rev-vdW-DF2 predicts that the band of the wag of SiH2 bonded to C and Si (mixed with the rock of CH3 bonded to Si; one mode per cell) at the reacting site after the step SiH3CH3(g) → SiH2CH3* + H* (at the two atoms of one dimer (bare Si and bare Si)) on silicon (001) (clean, 2x1 reconstruction) (2.4 nm² surface cell) (remark: not checked against measurements; the product may have lower forms) has an IR band intensity per simulation cell (electric field along the surface normal) of 7.4 km/mol.